DFT results

Within HSE06, V_N–In_Ga in wurtzite gallium nitride (charge +2, spin 1/2, about Cs symmetry, nucleus: Ga with 4 N at 1.92 to 1.95 Å, 3.22 Å from the atom with the most spin) is found to have a ⁶⁹Ga quadrupolar coupling constant C_Q of 9.35 MHz, an asymmetry parameter η of 0.65, a N↑ − N↓ in the atom's Voronoi cell of 0.002 electrons, a s-orbital spin population in the atom's PAW sphere of 0.001 electrons and a p-orbital spin population in the atom's PAW sphere of -0.001 electrons.